nickel monosilicide (NiSi) (#62), Pt atom occupying a Ni lattice site (Pt_Ni); LAK + defect scattering theory (remark: not checked against measurements); isotropic average of the dilute-limit defect resistivity per at.% 1.98 μΩ cm per at.%
O vacancy with added H near the amorphous HfO2/amorphous InGaZnO4 interface, 1.9 Å into the a-HfO2 from interface 1; hybrid DFT (HSE06) (remark: one site in one model; shallow levels aren't counted; the passivant doesn't stay bonded at the defect; includes a wider rearrangement of the stack); only stable charge state within the gap of amorphous InGaZnO4 3 e